When CH2CCHCCH* → CHCCHCCH* + H* on the Al-terminated RuAl(100) surface is calculated with rev-vdW-DF2 (remark: this method missed its lab check), the activation barrier from the adsorbed reactant is 1.04 eV and the energy of the transition state relative to the gas-phase reactant is -2.03 eV.
When a Zn atom (neighbours O at 1.92, 2.01, 2.05, 2.12 and 2.32 Å; nearest metal Zn at 3.03 Å; 2.64 Å from the defect) at interstitial H (charge +1; as a hydroxyl; nearest metals Zn at 2.3 Å, Zn at 2.6 Å, Zn at 2.7 Å, In at 2.8 Å and In at 2.8 Å) in amorphous phase of In-Ga-Zn-O with 4:2:3 cation stoichiometry is calculated with HSE06 ΔSCF on r2SCAN geometries (remark: not checked against measurements; a learned potential made the glass; without the cell's charged background, about 0.2 eV higher per unit of positive charge), the core-level Zn 2p binding-energy shift (relative to its element's mean in the defect-free film) is -0.03 eV.
When an O atom (bonded to 2 In and 1 Ga; 2.78 Å from the defect) at an O vacancy holding two H (charge 0; as two H on metals; the missing O was bonded to 4 Ga; nearest metals Ga at 1.6 Å, Ga at 2.1 Å, Ga at 2.3 Å, Ga at 2.3 Å and Ga at 3.2 Å) in amorphous indium gallium oxide with an atomic In:Ga ratio of 1:2 is calculated with r2SCAN (remark: not checked against measurements; a learned potential made the glass; with the core hole its sign may differ), the initial-state O 1s binding-energy shift (relative to its element's mean in the defect-free film) is -0.12 eV and the initial-state O 1s binding-energy shift (relative to the same atom without the defect) is -0.10 eV.
When the reaction N-H* + MoO2Cl2 → N-MoO2Cl* + HCl at a full inhibitor layer of HCOOH (bound by HCOOH + NH2* → CHO2* + NH3; 4.3 per nm²) on amorphous Si3N4 surface with 4.3 NH2 nm⁻² and 4.3 NH nm⁻² (1.16 nm² cell, gas at 10 Pa) is calculated with transition-state theory on rev-vdW-DF2//r2SCAN+rVV10 (remark: not checked against measurements; an unconfirmed saddle; its edge-sharing tetrahedra may be unusually reactive; one patch of a glass that a learned potential made; the separated products may be too high; the slab has a lower form; with estimated vibrations), the log10 of the net rate per site in s⁻¹, ignoring competing reactions (250 °C) is -4.6, the log10 of the net rate per site in s⁻¹, ignoring competing reactions (400 °C) is -3.7 and the log10 of the net rate per site in s⁻¹, ignoring competing reactions (550 °C) is -3.0.
We ran RPBE//rev-vdW-DF2 on loss of one H atom from adsorbed CH3NH2 to the surface, forming CH2NH2* and H*, on Si-terminated WSi2(112) in the tetragonal phase and found that its activation barrier from the adsorbed reactant is 1.67 eV and its energy of the transition state relative to the gas-phase reactant is 0.92 eV.
When nucleophilic attack by F⁻(aq) on the SiON model cluster Si(NHSiH3)(OSiH3)(OH)-NHSiH3 with rupture of the Si–N bond (3 further explicit waters, etchant at 1 mol/L, associative path) is calculated with PBE0-D3(BJ)/SMD//B3LYP-D4 (remark: this method missed its lab check; the change with temperature is unreliable; ωB97M-V's Si-N barriers are far below those from measured etch rates), the log10 of the Eyring rate per bond in s⁻¹ (80 °C, 1 mol/L of etchant) is 1.2.
When a zinc-on-silicon substitution (Zn_Si) in quartz (SiO2) (P3_221, No. 154) (charge -1, spin 1/2, about C2 symmetry, nucleus: Si with 4 O at 1.60 to 1.61 Å, 4.1 Å from the atom with the most spin, mean of 2 alike) is calculated with DD-PBE0 on HSE06 geometries (remark: the isotropic part lacks core polarization), the isotropic ²⁹Si hyperfine coupling a is -0.53 MHz and the axial ²⁹Si hyperfine coupling b (A∥ = a + 2b) is -0.22 MHz.
We ran r2SCAN with semicore states on a Ga atom (bonded to 5 O at 1.89 to 2.09 Å) in amorphous Ga-Zn oxide (Ga:Zn = 5:1) (defect-free, quenched sample 2) (remark: such values missed their lab check; a learned potential made the glass) and found that its quadrupole coupling C_Q of ⁷¹Ga is -20.6 MHz.
We ran r2SCAN ΔSCF on r2SCAN+rVV10 geometries on a Xe atom (bonded to Ti of the surface) of reacted XeF2 (split into Xe (on Ti) and 2 × F (on Ti)) on TiN(100) (clean surface) (coverage 0.86 per nm²) (remark: its lab check passed, but had no case like this; other products may be lower; the hole is probably overscreened in this small cell) and found that its core-level Xe 3d5/2 binding energy (from the Fermi level, calibrated to one measured line) is 671.41 eV.
We ran ωB97M-V//ωB97X-D3(BJ) on gaseous CoF4⁺ (septet, cation of: cobalt tetrafluoride) (remark: the quintet is spin-contaminated, so the true gap may differ much; a ground state's spin is unsure) and found that its electronic energy of the quintet relative to the septet is 0.10 eV.
We ran r2SCAN on a Zn atom (bonded to 4 O; 3.81 Å from the defect) at interstitial H (charge -1; as a hydroxyl; nearest metals Ga at 2.4 Å, Zn at 2.5 Å, Ga at 2.5 Å, Zn at 2.7 Å and Zn at 2.8 Å) in amorphous InGaZnO4 (cooled at 3 K/ps) (remark: such values missed their lab check; a learned potential made the glass; it may ionize in a larger cell; metals trap two of the electrons, and in HSE06 such forms are almost never as stable as charge +1; includes a lasting rearrangement of the glass; the sign means little, as η is near 1) and found that its quadrupole coupling C_Q of ⁶⁷Zn is 15.0 MHz and its field-gradient asymmetry η is 0.94.
When the Σ7 (41-50)[0001] symmetric tilt grain boundary in hcp Hf is calculated with PBEsol (remark: the same calculation in r2SCAN missed its lab check; a lower structure may exist; may depend on the cell's size; the boundary is a wide layer), the grain boundary energy is 0.725 J/m².
We ran r2SCAN+rVV10//rev-vdW-DF2 on H-H bond scission in adsorbed H2 to give 2 H* on Mo(110) precovered by 10.7 O nm⁻² (1.12 nm² cell) (remark: the same calculation in rev-vdW-DF2 missed its lab check on clean surfaces' barriers; the layer rearranges into a lower form than its reference; the layer has a lower arrangement that the search missed) and found that its reverse activation barrier from the separately adsorbed products is 0.91 eV.
We ran transition-state theory on rev-vdW-DF2//r2SCAN+rVV10 on the reaction [CH3S]* + Mo(CO)6 → [CH3S]Mo(CO)5* + CO at a full inhibitor layer of methanethiol (bound by MeSH + OH* → CH3S* + H2O; 4.5 per nm²), less one molecule per cell, on amorphous Al2O3 with 7.2 OH per nm² (1.11 nm² cell, gas at 10 Pa) (remark: not checked against measurements; an unconfirmed saddle; one patch of a glass that a learned potential made; the slab has a lower form; with estimated vibrations) and found that its Arrhenius activation energy of the reaction from the adsorbed state (250 °C) is 1.06 eV, its log10 of the rate constant of the reaction from the adsorbed state in s⁻¹ (250 °C) is 1.9, its log10 of the reverse rate constant in s⁻¹ (250 °C) is 6.8 and its log10 of the reaction probability per collision (250 °C) is -10.3.
We ran PBEsol on W (Im-3m, No. 229) (in compression along [110], other stresses relaxed) and found that its true compressive stress (at 11.2% compressive strain) is 38.6 GPa, its true compressive stress (at 12% compressive strain) is 38.5 GPa, its true compressive stress (at 12.5% compressive strain) is 37.4 GPa, its true compressive stress (at 13% compressive strain) is 35.4 GPa and its true compressive stress (at 14% compressive strain) is 27.5 GPa.
When substrate-free 1L 2H-MoSe2 with one Si adatom is calculated with HSE06 (remark: the same atoms are lower as another defect; not checked against measurements), the formation energy when neutral (from diamond-structure Si) is 3.54 eV.